| compound | case | functional | remark | mean nearest-neighbor cation–anion distance in cation layer 1 from the face with higher E_vac [Å] | mean nearest-neighbor cation–anion distance in cation layer 2 from the face with higher E_vac [Å] | mean nearest-neighbor cation–anion distance in cation layer 3 from the face with higher E_vac [Å] |
|---|---|---|---|---|---|---|
| free-standing (100) slab of tetragonal (P42/nmc) HfO₂ with 3 cation layers | Miller indices referred to a 3.6 × 3.6 × 5.2 Å cell, clean surface | r2SCAN+rVV10 | not checked against measurements; the film left that phase as it relaxed, and what it became depends on the search | 2.051 | 2.060 | 2.013 |